DFT results

LDA gives TeAsCl (P3m1) an average volume per atom of 25.0 Å3/atom.